DFT results

stack of two SiAs2 monolayers | r2SCAN+rVV10 | work of separation: 0.295 J/m² | shear stiffness: 14.1 GPa/nm | gap between the layers' outermost nuclei: 1.44 Å
AlInP2 (112) [zincblende (110)] with a SrF2 (110) overlayer, lattice match 2 | r2SCAN+rVV10 | work of separation: 0.976 J/m² | shortest distance across: 1.79 Å | interface dipole: -2.66 eV
BaSnO3 (110) with a Hf (10-11) overlayer | r2SCAN+rVV10 (remark: this method failed a lab check: work of separation) | work of separation: 4.45 J/m²
cubic ZnS (110) with a Pt2Si (101) overlayer | r2SCAN+rVV10 (remark: this method failed a lab check: work of separation) | work of separation: 1.03 J/m²
stack of two Al2Te5 monolayers | r2SCAN+rVV10 (remark: this method failed a lab check: work of separation) | work of separation: 0.257 J/m²
PbZrO3 (100) with a RbF (100) overlayer | r2SCAN+rVV10 | work of separation: 0.642 J/m² | shortest distance across: 2.12 Å | interface dipole: -1.18 eV
AuI (001) with a SrCl2 (111) overlayer | r2SCAN+rVV10 | work of separation: 0.178 J/m² | shortest distance across: 3.66 Å | interface dipole: 0.233 eV
Fd-3m ZnGa2O4(110) on F-43m ZnTe(110) | r2SCAN+rVV10 | work of separation: 0.913 J/m² | shortest distance across: 1.97 Å | interface dipole: 0.0711 eV